DFT results

| compound | symmetry | system | theory | remark | result |
|---|---|---|---|---|---|
| bare Cu(111) | - | C atom (bonded to 3 H and C; one of 2 alike) of intact adsorbed iPrOH, coverage 1.14 per nm² | PBEsol ΔSCF on r2SCAN+rVV10 geometries | not checked against measurements; the hole is probably overscreened in this small cell | core-level C 1s binding-energy shift (relative to C bonded to 3 H and C in gaseous iPrOH, a mean over 2 such atoms, after adding the adsorbate-free surface's work function) -0.97 eV |
| bare Al(111) surface | - | C atom (bonded to O and 2 C) of intact adsorbed hexafluoroacetylacetone (enol), coverage 0.91 per nm² | RPBE ΔSCF on r2SCAN+rVV10 geometries | not checked against measurements | core-level C 1s binding-energy shift (relative to C bonded to O and 2 C in gaseous Hhfac, 1.23, 1.43 and 1.54 Å from its heavy neighbours, after adding the adsorbate-free surface's work function) -4.21 eV |
| hydroxylated (-111) surface of monoclinic HfO2 with 2.3 terminal and 2.3 bridging OH groups per nm² | - | C atom (bonded to H, 2 C and Hf; one of 10 alike) of intact adsorbed HfCp2Me2, coverage 0.76 per nm² | r2SCAN ΔSCF on r2SCAN+rVV10 geometries | not checked against measurements | core-level C 1s binding-energy shift (relative to C bonded to H, 2 C and Hf in gaseous HfCp2Me2) -0.10 eV; initial-state part of the C 1s shift (relative to C bonded to H, 2 C and Hf in gaseous HfCp2Me2) 0.72 eV; final-state (screening) part of the C 1s shift (relative to C bonded to H, 2 C and Hf in gaseous HfCp2Me2) -0.82 eV |
| hydroxylated α-cristobalite SiO2(101) (single silanols, 4.9 OH/nm²) | - | C atom (in C12H15Hf; bonded to 3 H and C; one of 2 alike) of the adsorbed product of the step O-Hf(MeCp)2(OMe)* → O-HfH(MeCp)2* + H2C=O (earlier: Hf(MeCp)2Me(OMe) binds at O-H and loses Me as CH4), coverage 0.61 per nm² | PBEsol ΔSCF on r2SCAN+rVV10 geometries | not checked against measurements; the product may have lower forms | core-level C 1s binding-energy shift (relative to C bonded to 3 H and C in gaseous Hf(MeCp)2Me(OMe)) 0.08 eV |
| Ru(0001), with a quarter layer of O in hcp hollows (2×2) | - | C atom (in C13H17HfO; bonded to 3 H and O) of reacted Hf(MeCp)2Me(OMe) (split into C13H17HfO (on O) and CH3 (on Ru)), coverage 0.57 per nm² | r2SCAN ΔSCF on r2SCAN+rVV10 geometries | not checked against measurements; other products may be lower | core-level C 1s binding-energy shift (relative to C bonded to 3 H and O in gaseous Hf(MeCp)2Me(OMe), after adding the adsorbate-free surface's work function) -0.52 eV; initial-state part of the C 1s shift (relative to C bonded to 3 H and O in gaseous Hf(MeCp)2Me(OMe), after adding the adsorbate-free surface's work function) 1.17 eV; final-state (screening) part of the C 1s shift (relative to C bonded to 3 H and O in gaseous Hf(MeCp)2Me(OMe), after adding the adsorbate-free surface's work function) -1.69 eV |
| amorphous InGaZnO4 surface at a coverage of 6.9 OH per nm² | - | C atom (in C2H5Al; bonded to 3 H and C) of the adsorbed product of the step O-H* + O-AlEt2* → (O)2AlEt* + C2H6 (earlier: AlEt3 monomer binds at O-H and loses Et as C2H6), coverage 0.86 per nm² | PBEsol ΔSCF on r2SCAN+rVV10 geometries | not checked against measurements; one small patch, and a learned potential made the glass; the surface is metastable, as it has a lower form; the product may have lower forms | ΔBE(C 1s) vs. C bonded to 3 H and C in AlEt3(g) -1.42 eV |
| bare β-Si3N4(10-10) | - | C atom (in CH3Al; bonded to 3 H and Al) of reacted AlMe3 (split into CH3Al (on N) and 2 × CH3 (on Si)), coverage 0.76 per nm² | r2SCAN ΔSCF on r2SCAN+rVV10 geometries | not checked against measurements; other products may be lower | C 1s XPS chemical shift vs. gas-phase Al(CH3)3 (its C bonded to 3 H and Al) 0.32 eV; initial-state contribution to ΔEB(C 1s), referenced to the C site with one Al and 3 H neighbors in Al(CH3)3(g) 1.34 eV; ΔEFS for C 1s relative to C bonded to 3 H and Al in gaseous AlMe3 -1.02 eV |
| (0001)-oriented α-Al2O3 with its surface hydroxylated to 15.3 bridging OH per nm² | - | C atom (in C13H17HfO; bonded to H, 2 C and Hf; C-C 1.41 to 1.42 Å, C-Hf 2.55 Å; one of 4 alike) of the adsorbed product of the step O-H* + Hf(MeCp)2Me(OMe) → O-Hf(MeCp)2(OMe)* + CH4, coverage 0.73 per nm² | PBEsol ΔSCF on r2SCAN+rVV10 geometries | not checked against measurements; the product may have lower forms | core-level C 1s binding-energy shift (relative to C bonded to H, 2 C and Hf in gaseous Hf(MeCp)2Me(OMe), a mean over 4 such atoms) -1.64 eV |
| nitrided SiO2 on the polar faces of 4H-SiC | - | C atom (bonded to 4 Si at 1.79 to 1.86 Å; 2.7 Å from the defect's centre; 1.6 Å into the 4H-SiC from the interface at the Si face (0001) of 4H-SiC) at interstitial H (charge 0; spin moment 1 μB; 1.1 Å into the amorphous SiO2 from the interface at the Si face (0001) of 4H-SiC) in a stack | HSE06 ΔSCF | atoms' shifts narrowly missed their lab check; one small model of the interface; the mean of any spin-split line | EB(C 1s) − ⟨EB⟩(C 1s inside defect-free 4H-SiC) -0.73 eV |
| bare TiN(100) surface | - | C atom (in CH3; bonded to 3 H, and to Ti of the surface) of the adsorbed product of the step GaMe3 → GaMe2* + Me*, coverage 0.86 per nm² | PBEsol ΔSCF on r2SCAN+rVV10 geometries | not checked against measurements; the program warned about the relaxation's electronic state; the product may have lower forms | C 1s CLS (ref.: C bonded to 3 H and Ga in GaMe3 gas, WF of adsorbate-free surface added) -3.70 eV |
| diamond (carbon) | - | hydrogen–vacancy defect pair (H_{i}–V_{C}), charge -3, atom: C with 1 H at 1.11 Å and 3 C at 1.51 Å, 1.1 Å from the defect | PBEsol ΔSCF on r2SCAN geometries | such values missed their lab check; one k-point can split like atoms by about 0.3 eV; it made C-H's shift too negative | C 1s BE shift vs. pristine crystal -4.09 eV |
| Ir(111) slab with a p(2×2) array of O adatoms in threefold fcc positions (¼ monolayer) | - | C atom (bonded to H and C, and to O of the surface) of intact adsorbed C2H2, coverage 0.98 per nm² | r2SCAN ΔSCF on r2SCAN+rVV10 geometries | not checked against measurements; a bond of the surface opens | C 1s CLS (ref. C bonded to H and C in gaseous C2H2, work function of the adsorbate-free surface added) -0.57 eV; initial-state part of the C 1s shift (relative to C bonded to H and C in gaseous C2H2, after adding the adsorbate-free surface's work function) 3.65 eV; final-state (screening) part of the C 1s shift (relative to C bonded to H and C in gaseous C2H2, after adding the adsorbate-free surface's work function) -4.22 eV |
| amorphous Ta2O5 with 4.7 OH per nm² | - | C atom (in C3H7AlO; bonded to 3 H and C; 1.6 Å above the adsorbate-free surface's top heavy atom) of the adsorbed product of the step O-H* + O-AlMe(OiPr)* → (O)2Al(OiPr)* + CH4 (earlier: AlMe2(OiPr) monomer binds at O-H and loses Me as CH4), coverage 0.79 per nm² | HSE06 ΔSCF on r2SCAN+rVV10 geometries | not checked against measurements; one small patch, and a learned potential made the glass; the surface is metastable, as it has a lower form; the product may have lower forms | C 1s XPS chemical shift vs. C bonded to 3 H and one C in gaseous Me2Al(OiPr) -0.52 eV |
| bare Ti(0001) | - | C atom (in C3H7O; bonded to 3 H and C; one of 2 alike) of reacted iPrOH (split into C3H7O (on Ti) and H (on Ti)), coverage 0.84 per nm² | RPBE ΔSCF on r2SCAN+rVV10 geometries | not checked against measurements; other products may be lower | core-level C 1s binding-energy shift (relative to C bonded to 3 H and C in gaseous iPrOH, a mean over 2 such atoms, after adding the adsorbate-free surface's work function) -1.26 eV |
| bare MgO(100) surface | - | C atom (bonded to 2 F and C, and to O of the surface) of intact adsorbed hexafluorobutadiene, coverage 0.71 per nm² | r2SCAN ΔSCF on r2SCAN+rVV10 geometries | not checked against measurements; at best metastable, as a reacted form is lower; less sure, as electrons probably drifted into a level that the hole pulls down | C 1s binding energy minus that of C bonded to 2 F and C in gaseous C4F6 -0.82 eV; relaxation contribution to the C 1s chemical shift, referenced to carbon bonded to 2 F and one C in the free C4F6 molecule -0.79 eV |
| gaseous hexafluoroethane (C2F6) | - | C atom (bonded to 3 F and C; one of 2 alike), isolated molecule | all-electron r2SCAN ΔSCF on r2SCAN+rVV10 geometries | - | EB(C 1s) − EB(C 1s of C bonded to 4 H in gas-phase CH4) 8.68 eV |
| Mo(110), with half a layer of O in threefold hollows (2×1) | - | C atom (in CH3; bonded to 3 H, and to 2 Mo of the surface) of reacted Hf(MeCp)2Me(OMe) (split into C13H17HfO (on Mo and O) and CH3 (on Mo)), coverage 0.55 per nm² | r2SCAN ΔSCF on r2SCAN+rVV10 geometries | not checked against measurements; other products may be lower | core-level C 1s binding-energy shift (relative to C bonded to 3 H and Hf in gaseous Hf(MeCp)2Me(OMe), after adding the adsorbate-free surface's work function) 0.40 eV; initial-state part of the C 1s shift (relative to C bonded to 3 H and Hf in gaseous Hf(MeCp)2Me(OMe), after adding the adsorbate-free surface's work function) 2.78 eV; final-state (screening) part of the C 1s shift (relative to C bonded to 3 H and Hf in gaseous Hf(MeCp)2Me(OMe), after adding the adsorbate-free surface's work function) -2.38 eV |
| (0001)-oriented AlN with three-quarters of a monolayer of fluorine atoms, referenced to the topmost aluminum layer | - | C atom (bonded to 2 H, C and S) of intact adsorbed EtSH, coverage 1.00 per nm² | r2SCAN ΔSCF on r2SCAN+rVV10 geometries | not checked against measurements; the slab has an unscreened polarization field; a bond of the surface opens | C 1s BE shift from C bonded to 2 H, C and S in gaseous EtSH 0.31 eV; initial-state part of the C 1s shift (relative to C bonded to 2 H, C and S in gaseous EtSH) 1.63 eV; final-state (screening) part of the C 1s shift (relative to C bonded to 2 H, C and S in gaseous EtSH) -1.32 eV |
| hydrogen-passivated Ge(100)-2×1 surface with a single H on every dimer atom | - | C atom (in C6H14N; bonded to H, N and 2 C; one of 2 alike) of the adsorbed product of the step Ge-H* + SiH3(NiPr2) → Ge-NiPr2* + SiH4, coverage 0.78 per nm² | r2SCAN ΔSCF on r2SCAN+rVV10 geometries | not checked against measurements; the product may have lower forms | core-level C 1s binding-energy shift (relative to C bonded to H, N and 2 C in gaseous SiH3(NiPr2)) -1.20 eV; initial-state part of the C 1s shift (relative to C bonded to H, N and 2 C in gaseous SiH3(NiPr2)) 0.26 eV; final-state (screening) part of the C 1s shift (relative to C bonded to H, N and 2 C in gaseous SiH3(NiPr2)) -1.46 eV |
| bare monoclinic ZrO2(001) | - | C atom (in C2H5O; bonded to 2 H, O and C) of reacted EtOH (split into C2H5O (on Zr) and H (on O)), coverage 0.93 per nm² | r2SCAN ΔSCF on r2SCAN+rVV10 geometries | not checked against measurements; the surface is metastable, as it has a lower form; other products may be lower | ΔEB(C 1s) relative to gas-phase ethanol (C bonded to 2 H, O and C) -0.70 eV; initial-state part of the C 1s shift (relative to C bonded to 2 H, O and C in gaseous EtOH) 0.77 eV; final-state (screening) part of the C 1s shift (relative to C bonded to 2 H, O and C in gaseous EtOH) -1.47 eV |
| hydrogen-passivated Si(100)-2×1 surface with a single H on every dimer atom | - | C atom (in C7H9Mn; bonded to 3 H and C) of the adsorbed product of the step Si-H* + Mn(EtCp)2 → Si-Mn(EtCp)* + EtCpH, coverage 0.85 per nm² | HSE06 ΔSCF on r2SCAN+rVV10 geometries | not checked against measurements; the free molecule's spin state is unsure; the product may have lower forms | EB(C 1s) − EB(C 1s of C bonded to 4 H in gas-phase CH4) -0.95 eV |
| h-boron nitride | - | carbon on the boron site, at the measured lattice, charge -1, atom: C with 3 N at 1.49 Å, part of the defect | PBEsol ΔSCF on r2SCAN geometries | such values missed their lab check | C 1s core-level binding energy shift relative to substitutional C on the N site in charge state -1 3.96 eV |
| clean (10-10) surface of wurtzite ZnO | - | C atom (in C9H21O3Ti; bonded to 3 H and C; C-C 1.51 Å; one of 4 alike) of the adsorbed product of the step Ti(OiPr)4 → Ti(OiPr)3* + OiPr*, coverage 0.75 per nm² | r2SCAN ΔSCF on r2SCAN+rVV10 geometries | not checked against measurements; the product may have lower forms | core-level C 1s binding-energy shift (relative to C bonded to 3 H and C in gaseous Ti(OiPr)4) -0.18 eV; initial-state part of the C 1s shift (relative to C bonded to 3 H and C in gaseous Ti(OiPr)4) 0.78 eV; final-state (screening) part of the C 1s shift (relative to C bonded to 3 H and C in gaseous Ti(OiPr)4) -0.96 eV |
| bare GaAs(110) | - | C atom (bonded to H and 2 O) of intact adsorbed HCOOH, coverage 0.74 per nm² | PBEsol ΔSCF on r2SCAN+rVV10 geometries | not checked against measurements; less sure, as electrons probably drifted into a level that the hole pulls down | C 1s core-level shift relative to C bonded to H and 2 O in gas-phase HCOOH -2.42 eV |
| clean hexagonal La2O3(0001) | - | C atom (in C6H18HfN3; bonded to 3 H and N; one of 6 alike) of the adsorbed product of the step Hf(NMe2)4 → Hf(NMe2)3* + NMe2*, coverage 0.83 per nm² | r2SCAN ΔSCF on r2SCAN+rVV10 geometries | not checked against measurements; the product may have lower forms; a little less sure, as it converged slowly | C 1s binding-energy shift relative to gas-phase Hf(NMe2)4 (C bonded to 3 H and N), averaged over 8 atoms of this kind -1.30 eV; final-state part of the C 1s binding-energy shift vs. the mean of 8 C atoms bonded to 3 H and N in gas-phase Hf(NMe2)4 -0.87 eV |
| hydroxylated anatase TiO2(001) surface (4.7 terminal OH/nm²) | - | C atom (bonded to O and 2 C; one of 2 alike) of intact adsorbed acetylacetone (enol), coverage 0.78 per nm² | r2SCAN ΔSCF on r2SCAN+rVV10 geometries | not checked against measurements; the real surface's full reconstruction is left out; less sure, as electrons probably drifted into a level that the hole pulls down | C 1s XPS chemical shift vs. C bonded to O and 2 C in gaseous acetylacetone, C–O 1.25 Å, C–C 1.43–1.50 Å 0.16 eV; final-state (screening) part of the C 1s shift (relative to C bonded to O and 2 C in gaseous Hacac, C-O 1.25 Å, C-C 1.43 to 1.50 Å) -1.30 eV |
| 4H-SiC | P63mc | Ga on Si's site next to P on C's site, 4H polytype, charge 0, on the C site with 4 Si at 1.89 Å and the Si site with 4 C at 1.89 to 1.90 Å, atom: C with 3 Si at 1.84 to 1.85 Å and 1 Ga at 1.97 Å, 2.0 Å from the defect | r2SCAN ΔSCF | such values missed their lab check | ΔEB(C 1s) relative to the same site in the perfect lattice -0.50 eV; C 1s BE shift referenced to the mean over C sites in the pristine host -0.47 eV; initial-state C 1s binding-energy shift with respect to the corresponding site in the pristine crystal -0.41 eV; screening contribution to the C 1s binding-energy shift with respect to the corresponding site in the pristine crystal -0.09 eV |
| amorphous Si2N2O terminated with 1.7 NH2, 3.4 OH and 3.4 NH per nm² | - | C atom (bonded to O and 2 C, and to N of the surface) of intact adsorbed acetone, coverage 0.85 per nm² | HSE06 ΔSCF on r2SCAN+rVV10 geometries | not checked against measurements; one small patch, and a learned potential made the glass; the surface is metastable, as it has a lower form | core-level C 1s binding-energy shift (relative to C bonded to O and 2 C in gaseous acetone) -1.02 eV |
| bare GaN(10-10) surface | - | C atom (bonded to O and Mo; one of 5 alike) of intact adsorbed Mo(CO)6, coverage 1.01 per nm² | r2SCAN ΔSCF on r2SCAN+rVV10 geometries | not checked against measurements; less sure, as electrons probably drifted into a level that the hole pulls down | C 1s XPS chemical shift vs. C bonded to O and Mo in gaseous molybdenum hexacarbonyl -1.40 eV; final-state (screening) part of the C 1s shift (relative to C bonded to O and Mo in gaseous hexacarbonylmolybdenum) -1.92 eV |
| bare Ni(111) surface | - | C atom (in C2H5; bonded to 3 H and C) of the adsorbed product of the step ZnEt2 → ZnEt* + Et*, coverage 1.20 per nm² | r2SCAN ΔSCF on r2SCAN+rVV10 geometries | not checked against measurements; the product may have lower forms | C 1s CLS (reference: C bonded to 3 H and C in gas-phase Et2Zn, work function φ of the adsorbate-free surface added) -1.06 eV; initial-state part of the C 1s shift (relative to C bonded to 3 H and C in gaseous ZnEt2, after adding the adsorbate-free surface's work function) 1.36 eV; final-state (screening) part of the C 1s shift (relative to C bonded to 3 H and C in gaseous ZnEt2, after adding the adsorbate-free surface's work function) -2.42 eV |
| bare Ta(110) surface | - | C atom (bonded to 3 F and C; one of 2 alike) of intact adsorbed hexafluoroacetylacetone (enol), coverage 0.81 per nm² | r2SCAN ΔSCF on r2SCAN+rVV10 geometries | not checked against measurements | core-level C 1s binding-energy shift (relative to C bonded to 3 F and C in gaseous Hhfac, a mean over 2 such atoms, after adding the adsorbate-free surface's work function) -2.42 eV; initial-state part of the C 1s shift (relative to C bonded to 3 F and C in gaseous Hhfac, a mean over 2 such atoms, after adding the adsorbate-free surface's work function) -0.14 eV; final-state (screening) part of the C 1s shift (relative to C bonded to 3 F and C in gaseous Hhfac, a mean over 2 such atoms, after adding the adsorbate-free surface's work function) -2.28 eV |